Q: What does PBEsol give for Si randomly substituted for Al in tetragonal Cu-Al compound CuAl2 (I4/mcm) (11.9 per 100 lattice sites, or 18% of the Al sites)?
A: The N(EF) is 0.29 states/(eV atom).

Q: What does PW6B95-D3(BJ)//ωB97X-D3(BJ) give for the reactant complex (RC) of the protolysis RhClF2(g) + HF(g) → RhF3(g) + HCl(g) (triplet) (remark: not checked against measurements)?
A: The enthalpy at 298 K with respect to the infinitely separated reactants is -48.3 kJ/mol.

Q: What does r²SCAN+rVV10 on rescaled r²SCAN geometries give for one Ar atom captured by the Si monovacancy in orthorhombic iridium silicide (IrSi) (Pnma) (Ar next to 6 Ir and 2 Si) (remark: not checked against measurements; the small cell strains the interstitial, raising its energy)?
A: The binding energy of interstitial argon to the vacancy excluding ZPE (positive for attraction) is 3.50 eV and the energy released when the vacancy captures an interstitial Ar atom (positive if exothermic, with r²SCAN zero-point correction) is 3.50 eV.

Q: What does r²SCAN+rVV10//rev-vdW-DF2 give for the reaction AlClI3* → AlClI2* + I* on Al/Cu-terminated η2-CuAl(001) (axes b < c < a) (remark: the same calculation in rev-vdW-DF2 missed its lab check)?
A: The energy barrier for the surface reaction from the adsorbed initial state is 0.01 eV.

Q: What does HSE06-D3(BJ)//r²SCAN+rVV10 give for the reaction Cr(CO)6 → Cr(CO)5* + CO (neutral ligand's displacement) on hydroxylated monoclinic HfO2(-111) surface with terminal and bridging OH densities of 2.3 and 2.3 nm⁻², respectively (1.31 nm² cell) (remark: not checked against measurements)?
A: The energy of reaction between isolated reactants and isolated products is 0.09 eV, the reaction energy from separated reactants to adsorbed products, before desorption is -0.51 eV and the desorption energy E_des (gaseous product) is 0.60 eV.

Q: What does DD-RSH-CAM give for substitutional I on the P site (I_{P}) in gallium phosphide (GaP) (remark: a charge may not be stable)?
A: The emission FWHM at room temperature for hole capture in charge state +1 is 0.33 eV.

Task: estimate the LAK on r²SCAN geometries result for an H atom (neighbours In at 1.71 Å (which has 4 O); nearest O at 2.51 and 2.81 Å) at an O vacancy with one H 2.8 Å away (charge -1; as H on metal; the missing O was bonded to 4 In; the metals nearest to the vacant site are In at 1.7 Å, In at 2.0 Å, In at 2.2 Å, In at 2.4 Å and Ga at 3.4 Å) in a-In–Ga–Zn–O with cation ratio In:Ga:Zn = 3:2:1 (remark: such values missed their lab check, which had only other elements; a learned potential made the glass; it may ionize in a larger cell; metals trap two of the electrons, and in HSE06 such forms are almost never as stable as charge +1).
Answer: ²H quadrupole coupling C_Q (eQV_zz/h) 0.065 MHz and η (EFG) 0.02

Q: What does binary-encounter-Bethe (BEB) theory on G0W0 levels//ωB97X-D3(BJ) give for gaseous SiEt(OMe)3 (name: ethyltrimethoxysilane) (remark: this method missed its lab check)?
A: The maximum total EI cross section is 23.1 Å².

Task: estimate the rev-vdW-DF2//r²SCAN+rVV10 result for ZrCl4 adsorbed on β-Si3N4(0001) with 6.0 Cl and 6.0 NH per nm² (coverage 0.67 per nm², intact) (remark: not checked against measurements).
Answer: adsorption energy (negative if bound) -0.30 eV

Q: What does r²SCAN on HSE06 geometries give for the F–Sc complex (F_{O}–Sc_{Zr}) in monoclinic ZrO2 (charge +1, spin 1/2, on the O site with 3 Zr at a mean 2.09 Å, about C1 symmetry, nucleus: F with 2 Zr at 2.18 to 2.29 Å and 1 Sc at 2.19 Å, part of the defect, 2.79 Å from the atom with the most spin) (remark: in a test radical the isotropic part was over 25% off the all-electron value)?
A: The isotropic part of the fluorine-19 hyperfine coupling is 12.8 MHz and the anisotropic ¹⁹F hyperfine constant b (A∥ = a + 2b) is 15.6 MHz.

Task: estimate the r2SCAN result for Pt solute at the Σ9(221)[1-10] STGB in bcc Mo (substituting for Mo 0.8 Å from the boundary plane, one solute atom per 0.89 nm²) (remark: this method missed its lab check).
Answer: impurity segregation energy with respect to the substitutional position in bulk Mo (negative = attractive) -1.74 eV

Q: What does PBEsol give for the band of the bend of GeH bonded to three Ge (the higher in wavenumber of 2 such; one mode per cell) at the reacting site after the step O-H* + Hf(NMe2)4 → O-Hf(NMe2)3* + HNMe2 on Ge(100)-(2×1):H,OH (one of each per dimer, OH at the same end of every dimer in a row) (1.3 nm² cell) (remark: not checked against measurements; another conformer than in r2SCAN+rVV10; the product may have lower forms)?
A: The IIR per cell (E ⊥ surface) is 0.4 km/mol.